| crystal | case | method | remark | isotropic hyperfine interaction with the ²⁹Si nucleus [MHz] | anisotropic part b of the silicon-29 hyperfine interaction (where A∥ = a + 2b) [MHz] |
|---|---|---|---|---|---|
| Si-I | V_Si–V_Si, charge -1, spin 1/2, about Cs symmetry, nucleus: Si with 4 Si at 2.36 Å, 9.69 Å from the atom with the most spin | PBEsol on HSE06 geometries | the ground state is unsure; may not be the lowest state of this charge; another electronic state than HSE06's; may be spin-contaminated; not the lowest state that a search found; the isotropic part lacks core polarization | 0.80 | 0.18 |